First-principles data

## CoNi3O6 in R3
r2SCAN meta-GGA results
remark: doubtful: it includes the strain energy of another functional's geometry
alloy formation enthalpy from the R-3c parent compounds Ni2O3 and Co2O3: -5.727 meV atom⁻¹